the reaction Co(CH2CHCH2)(CO)3* → Co(CO)3* + CH2CHCH2* on Al/Co-terminated CoAl(110) by r2SCAN+rVV10//rev-vdW-DF2 (remark: the same calculation in rev-vdW-DF2 missed its lab check; the program warned about an electronic state; the slab's lower magnetic state isn't used) → forward barrier E_a,fwd, referenced to the adsorbed reactant 0.60 eV, TS energy vs. gas-phase reactant -0.21 eV
NiAl(110), Al/Ni-terminated: C₂H₄* → 2 CH₂* by r2SCAN+rVV10//rev-vdW-DF2 (remark: the same calculation in rev-vdW-DF2 missed its lab check) → forward barrier E_a,fwd, referenced to the adsorbed reactant 1.28 eV, TS energy vs. gas-phase reactant 0.63 eV
the reaction CH2CHCH* → CHCHCH* + H* on Al-terminated θ-CuAl2(001) by RPBE//rev-vdW-DF2 → forward barrier E_a,fwd, referenced to the adsorbed reactant 1.11 eV
POF₃* dissociation to PF₂O* + F* at the (211) surface of rhodium by RPBE//rev-vdW-DF2 → forward barrier E_a,fwd, referenced to the adsorbed reactant 0.45 eV, TS energy vs. gas-phase reactant 0.50 eV
the reaction SiH2OH* → SiHOH* + H* on Si-terminated tetragonal MoSi2(112) by r2SCAN+rVV10//rev-vdW-DF2 (remark: the same calculation in rev-vdW-DF2 missed its lab check; the barrier may be too low, as DFT didn't follow the whole path) → forward barrier E_a,fwd, referenced to the adsorbed reactant 0.74 eV
the reaction Ru(EtCp)(dmpd)* → Ru(dmpd)* + (EtCp)* on Ru(10-15), dmpd: 2,4-dimethylpentadienyl by optB88-vdW//rev-vdW-DF2 (remark: the same calculation in rev-vdW-DF2 missed its lab check; DFT didn't follow the whole path; an earlier saddle may be higher) → forward barrier E_a,fwd, referenced to the adsorbed reactant 0.04 eV, TS energy vs. gas-phase reactant -4.13 eV
fragmentation of surface-bound SiI₃CH₃ into surface-bound CH₃ and SiI₃ on the Si-terminated (021) plane of C49-type TiSi₂ (a shortest, b longest) by RPBE//rev-vdW-DF2 (remark: a lower path, on which other bonds change too, may exist; only an estimate, as no saddle converged; the reactant is unbound in this method, so this means little) → forward barrier E_a,fwd, referenced to the adsorbed reactant 1.04 eV
reaction MoCp(CO)2(NO)* → Mo(CO)2(NO)* + (Cp)* on Mo(110) precovered with 11.4 H per nm², 1.75 nm² surface supercell by optB88-vdW//rev-vdW-DF2 (remark: the same calculation in rev-vdW-DF2 missed its lab check on clean surfaces' barriers; an adsorbed state may be short-lived; DFT didn't follow the whole path) → forward barrier E_a,fwd, referenced to the adsorbed reactant 4.29 eV